Simulation summary

compound & space group & case & method & remark & result & experiment \\
\hline
NaCl-type CsCl & - & v$_{Cl}^{0}$, 32-atom cell, Cs-rich & MACE-MPA-0 (machine-learned potential) & - & defect formation energy -0.16 eV & - \\
SnSiC$_2$ & Cm & - & SevenNet-l3i5 (machine-learned potential) & - & maximum zone-centre phonon frequency ω$_{max}$ of the modelled cell 757.1 cm⁻¹; mixing enthalpy with respect to P63mc SiC and P63mc SnC 90.75 meV/atom & - \\
Ni4Fe3Pt & I4/mmm & - & MACE-MPA-0 (machine-learned potential) & - & volume per atom 12.0 Å^3/atom & - \\
KCl & Immm & v$_{Cl}^{0}$, under -1% of biaxial strain in the (110) plane, 32-atom cell & DFT-PBEsol & - & net spin magnetization integrated over the cell 1 Bohr magnetons; max. atomic spin moment m$_s$ 0.016 Bohr magnetons & - \\
C54 TiSi2 & Fddd & (100) surface, 4.8 Å film & WC & doubtful: it includes the strain energy of another functional's geometry & γ$_{surf}$ 2.18 J/m2 & - \\
cubic perovskite CsCdF3 & Pm-3m & neutral Cd vacancy, 35-atom cell & LAK & - & net spin magnetization integrated over the cell 2 Bohr magnetons; max. atomic spin moment m$_s$ 0.119 Bohr magnetons & - \\
SnSiGe2 & P-4m2 & - & RPBE & doubtful: it includes the strain energy of another functional's geometry & mixing enthalpy with respect to F$\bar{4}$3m SiGe and F$\bar{4}$3m SnGe 48.20 meV/atom & - \\
Li$_2$PtF$_6$ (001) & P4$_2$/mnm & 18.3 Å film & DFT (LDA) & - & ionization energy 6.88 eV & - \\
Mn$_2$PAsS$_6$ & Cm & - & DFT-r2SCAN & - & total magnetic moment per atom 0.80 μB/atom & - \\
Co$_2$NiSi$_6$ & P$\bar{3}$m1 & As$_{Si}$ (next to 1 Co and 3 Ni), 1 in 24 & DFT-r2SCAN & - & energy of substitution 1.03 eV & - \\
CoAl & R$\bar{3}$m & - & DFT-PBE & - & volume per atom 11.6 Å^3/atom & - \\
zircon-type HfSiO$_4$ & - & Zr$_{Hf}$, 1 in 6 & PET-MAD-S 1.6 (machine-learned potential) & - & energy of substitution 0.16 eV & - \\
PtCuSn$_2$ & P$\bar{3}$m1 & - & DFT (LDA) & - & DOS near E$_F$ (about ±0.2 eV) 0.346 states/eV per atom; average electron speed at the Fermi level 9.672 10⁵ m/s & - \\
fcc Ag & - & - & DFT-PBEsol & - & bulk modulus 120 GPa & bulk modulus = 100.7 GPa (fcc) \\
Cd$_3$Hg$_2$Te$_5$ & Cm & - & DFT-PBE & - & length of lattice vector a 8.132 Å; b lattice parameter 4.696 Å; unit cell dimension c 19.34 Å & - \\
2H-WSe$_2$ & - & - & MS2 & - & computed widest DOS gap near the Fermi level E$_F$ 0.958 eV; computed energy gap between occupied and unoccupied states 0.958 eV & band gap = 1.2 eV (layer-type) \\